Simulation summary

A Zn atom (bonded to 4 O; 3.92 Å from the defect) at interstitial H (charge -1; as H on metal; nearest metals Zn at 1.6 Å, Zn at 1.7 Å, Zn at 3.1 Å, Zn at 3.5 Å and Ga at 3.5 Å) in amorphous Ga-Zn-O with Ga:Zn = 1:5 was studied in HSE06 on r²SCAN geometries (remark: such values missed their lab check; a learned potential made the glass; usually not the lowest form at this charge; includes a lasting rearrangement of the glass), where its zinc-67 quadrupolar coupling C_Q equals -33.7 MHz.

Within DFT-r2SCAN, a Zn atom (bonded to 4 O; 2.86 Å from the defect) at an O vacancy (charge +2; the missing O was bonded to 1 Ga and 2 Zn; nearest metals Zn at 2.3 Å, Zn at 2.4 Å, Zn at 2.9 Å, Ga at 3.0 Å and Ga at 3.1 Å) in amorphous oxide with a metal composition of In:Ga:Zn = 1:3:6 (remark: such values missed their lab check; a learned potential made the glass; includes a lasting rearrangement of the glass) is found to have a zinc-67 quadrupolar coupling C_Q of 30.1 MHz and a quadrupole asymmetry parameter η of 0.28.

Within DFT-r2SCAN, a Zn atom (bonded to 4 O; 3.23 Å from the defect) at an O vacancy holding one H (charge -1; as H on metal; the missing O was bonded to 1 In and 3 Zn; nearest metals Zn at 1.6 Å, Zn at 1.9 Å, In at 2.1 Å, Zn at 2.5 Å and Zn at 3.1 Å) in amorphous In-Zn-O with In:Zn = 1:5 (remark: such values missed their lab check; a learned potential made the glass; it may ionize in a larger cell; metals trap two of the electrons, and in HSE06 such forms are almost never as stable as charge +1) is found to have a zinc-67 quadrupolar coupling C_Q of -15.8 MHz and a quadrupole asymmetry parameter η of 0.65.

A Zn atom (bonded to 4 O; 2.94 Å from the defect) at an O vacancy with one H 3.9 Å away (charge -1; as H on metal; the missing O was bonded to 4 Zn; the metals nearest to the vacant site are Zn at 1.6 Å, Zn at 1.8 Å, Zn at 1.9 Å, Zn at 2.1 Å and Zn at 2.9 Å) in amorphous Ga-Zn-O with Ga:Zn = 1:2 was studied in DFT-r2SCAN (remark: such values missed their lab check; a learned potential made the glass; it may ionize in a larger cell; metals trap two of the electrons, and in HSE06 such forms are almost never as stable as charge +1), where its zinc-67 quadrupolar coupling C_Q equals 18.8 MHz and its quadrupole asymmetry parameter η equals 0.64.

A Zn atom (bonded to 4 O; 3.62 Å from the defect) at an O vacancy holding two H (charge +2; as one H on metal and a hydroxyl; the missing O was bonded to 2 In and 1 Zn; nearest metals Zn at 1.9 Å, In at 2.0 Å, In at 2.0 Å, In at 3.2 Å and Zn at 3.9 Å) in amorphous In-Zn oxide (In:Zn = 1:2) was studied in DFT-r2SCAN (remark: such values missed their lab check; a learned potential made the glass), where its zinc-67 quadrupolar coupling C_Q equals 17.8 MHz and its quadrupole asymmetry parameter η equals 0.27.

A Zn atom (bonded to 3 O; to 4 O without the defect; 3.38 Å from the defect) at an O vacancy holding two H (charge +2; as one H on metal and a hydroxyl; the missing O was bonded to 4 Zn; nearest metals Zn at 1.9 Å, Zn at 1.9 Å, Zn at 2.1 Å, Zn at 3.2 Å and Zn at 3.4 Å) in amorphous In-Zn-O with In:Zn = 1:3 was studied in HSE06 on r²SCAN geometries (remark: such values missed their lab check; a learned potential made the glass), where its zinc-67 quadrupolar coupling C_Q equals 54.8 MHz.